Crystal  Case  Functional  Remark  Result
hydroxylated α-cristobalite SiO2(101) (single silanols, 4.9 OH/nm²)  band of the rock of CH3 bonded to C (mixed with the rock of CH2 bonded to C and N; the 4th highest in wavenumber of 7 such; 3 modes per cell) at the reacting site after the step O-H* + Hf(NEt2)4 → O-Hf(NEt2)3* + HNEt2, cell area 1.6 nm²  r2SCAN+rVV10  such values missed their lab check in r2SCAN+rVV10; the product may have lower forms  intensity-weighted average harmonic wavenumber 782 1/cm; harmonic frequency with H replaced by D 583 1/cm
(0001) surface of β-Si3N4 bearing 6.0 NH2 and 6.0 NH per square nanometer  gain peak (mostly the bend of NH bonded to two Si) in the infrared difference spectrum (after less before, reacting groups only, field normal to the surface, 20 cm-1 line width) of the step N-H* + Si(nPr)(OMe)3 → N-Si(nPr)(OMe)2* + MeOH, cell area 1.5 nm²  r2SCAN+rVV10  such values missed their lab check in r2SCAN+rVV10; the product may have lower forms  harmonic frequency ω 1231 1/cm
H/Si(100)-(2×1) at 1 ML coverage (one H on each dimerized Si)  band of the bend of CH bonded to two C (mixed with the C-C stretch of CH bonded to two C; the 4th highest in wavenumber of 9 such; one mode per cell) at the reacting site after the step Si-H* + SiPh(OMe)3 → Si-SiPh(OMe)2* + MeOH, cell area 1.2 nm²  r2SCAN+rVV10  the product may have lower forms  harmonic frequency ω 1094 1/cm